First-principles data

RPBE + transition-state theory with r2SCAN vibrations gives V_Al in Al3Ni (No. 62) (remark: the same calculation in r2SCAN missed its lab check on diffusion in compounds) a log10 Dd ∥ b (defect diffusivity in cm²/s, T = 300 °C) of -6.6.
r2SCAN + transition-state theory with r2SCAN vibrations gives Zr-Si divacancy in ZrSi2 (Cmcm) (remark: this method missed its lab check on diffusion in compounds; a lower path may exist) a base-10 logarithm of the c-axis defect diffusivity in cm²/s at 300 °C of -21.2.
r2SCAN + transition-state theory with r2SCAN vibrations gives interstitial Al in Al8Mo3 (C2/m) (cell with β = 101°) (remark: this method missed its lab check on diffusion in compounds; the path runs obliquely to this direction) a base-10 logarithm of the c-axis defect diffusivity in cm²/s at 300 °C of -14.1.
r2SCAN + transition-state theory with r2SCAN vibrations predicts that an isolated surface vacancy on fcc-Al(111) (without surface reconstruction) (remark: this method missed its lab check on pure metals' adatoms) has a log10 of the defect diffusion coefficient in cm²/s at 300 °C of -7.2, a log10 of the surface diffusivity δD_s in cm³/s at 100 °C of -26.1, a log10 of the surface diffusivity δD_s in cm³/s at 300 °C of -20.3 and a log10 of the surface diffusivity δD_s in cm³/s at 400 °C of -18.6.
PBEsol + transition-state theory with r2SCAN vibrations predicts that an adatom of aluminum on the Al-terminated (110) facet of the C2/m phase of CuAl (ideal cleavage, energetically preferred termination, indexed in the cell with β = 125°) (remark: the same calculation in r2SCAN missed its lab check on pure metals' adatoms; this ideal face wouldn't be stable in equilibrium; the path runs obliquely to this direction) has a log10 D of the defect itself, not weighted by its concentration, in cm²/s at 300 °C along [1-10] of -6.7.
r2SCAN + transition-state theory with r2SCAN vibrations predicts that Rh_Si-V_Si pair in RhSi (No. 62) (remark: this method missed its lab check on diffusion in compounds; a lower path may exist) has a base-10 logarithm of the c-axis defect diffusivity in cm²/s at 300 °C of -15.2.
PBEsol + transition-state theory with r2SCAN vibrations predicts that Zr_i in Al3Zr (No. 221) (remark: the same calculation in r2SCAN missed its lab check on diffusion in compounds) has a log10 of the defect diffusion coefficient in cm²/s at 300 °C of -17.4.
r2SCAN + transition-state theory with r2SCAN vibrations gives V_Pt in Pt2Al3 (No. 164) (remark: this method missed its lab check on diffusion in compounds; a lower path may exist) a base-10 logarithm of the c-axis defect diffusivity in cm²/s at 300 °C of -27.5.